First-principles data

Within MACE-MPA-0 (machine-learned potential), Ca3ZnAl3Ge2 (P-62m) (remark: without LO-TO splitting) is found to have a maximum zone-center phonon frequency (no LO-TO splitting) of 242 1/cm.

Within GGA-PBEsol, Au2GeBi2 (P-1) (remark: without LO-TO splitting) is found to have a maximum zone-center phonon frequency (no LO-TO splitting) of 169 1/cm.

Pd5Au4Ag2 (P-1) was studied in EAM (force field) (remark: without LO-TO splitting), where its maximum zone-center phonon frequency (no LO-TO splitting) equals 179 1/cm.

Y2NO (R-3m) was studied in SevenNet-0 (machine-learned potential) (remark: without LO-TO splitting), where its maximum zone-center phonon frequency (no LO-TO splitting) equals 355 1/cm.

Within MACE-MPA-0 (machine-learned potential), HfNbMn2 (P4/mmm) (remark: without LO-TO splitting) is found to have a maximum zone-center phonon frequency (no LO-TO splitting) of 242 1/cm.

Yb$_{5}$Si$_{3}$ (P6$_{3}$/mcm) was studied in PET-OMat-S (machine-learned potential) (remark: without LO-TO splitting), where its maximum zone-center phonon frequency (no LO-TO splitting) equals 297 1/cm.

Within GGA-PBEsol, Zn2SnSiN4 (Pmn21) (remark: without LO-TO splitting) is found to have a maximum zone-center phonon frequency (no LO-TO splitting) of 819 1/cm.

AuPt$_{2}$Ca$_{3}$ (Cmmm) was studied in GGA-PBEsol (remark: without LO-TO splitting), where its maximum zone-center phonon frequency (no LO-TO splitting) equals 214 1/cm.

Within PET-OMAD-S+D3(BJ) (machine-learned potential), Sr$_{3}$AsSb (Pmmn) (remark: without LO-TO splitting) is found to have a maximum zone-center phonon frequency (no LO-TO splitting) of 179 1/cm.

NiCu$_{2}$AsS$_{4}$ (I$\bar{4}$2m) was studied in GGA-PBEsol (remark: without LO-TO splitting), where its maximum zone-center phonon frequency (no LO-TO splitting) equals 345 1/cm.

Ge$_{3}$SeTe$_{2}$ (P3m1) was studied in PET-MAD-S 1.6 (machine-learned potential) (remark: without LO-TO splitting), where its maximum zone-center phonon frequency (no LO-TO splitting) equals 194 1/cm.

Within GGA-PBEsol, Au$_{3}$LaAs$_{2}$ (P$\bar{1}$) (remark: without LO-TO splitting) is found to have a maximum zone-center phonon frequency (no LO-TO splitting) of 203 1/cm.